DFT results

At the HISS level, the (110) surface of Nb2Rh3Zn (P4/mmm) (thickness t = 8.1 Å) shows a DOS within ~0.2 eV of EF of 0.620 states/eV per atom.
At the TM level, the (101) surface of Pt3Ga (I4/mcm) (thickness t = 9.0 Å) shows a DOS within ~0.2 eV of EF of 0.716 states/eV per atom.
According to r2SCAN+D3(BJ)-ATM+SOC, the (100) surface of Sc5GeTe4 (I4/m) (13.7 Å film) has a DOS within ~0.2 eV of EF of 0.674 states/eV per atom.
At the r2SCAN+SOC level, ScZr2Bi (Cmcm) shows a DOS within ~0.2 eV of EF of 0.904 states/eV per atom.
According to TM, the (100) surface of Yb3Co (Pnma) (14.3 Å film) has a DOS within ~0.2 eV of EF of 0.694 states/eV per atom.
At the HSE06 hybrid DFT level, the (101) surface of Sc2PdCu2 (I4/mmm) (thickness t = 9.6 Å) shows a DOS within ~0.2 eV of EF of 0.539 states/eV per atom.
According to DFT (PBEsol), a (110) film of MgPdAuZn (about 13 Å thick, with Pt for the outermost Au) has a DOS within ~0.2 eV of EF of 0.368 states/eV per atom.
According to DFT (PBEsol), MgRuNiAl (F-43m) has a DOS within ~0.2 eV of EF of 0.397 states/eV per atom, a mean carrier speed at the Fermi energy of 5.833 10⁵ m/s, a polycrystalline shear modulus in the Voigt-Reuss-Hill approximation of 87.66 GPa, an E_Hill of 221.5 GPa, an elastic stiffness coefficient c11 of 246.5 GPa and an elastic stiffness coefficient c12 of 110.9 GPa.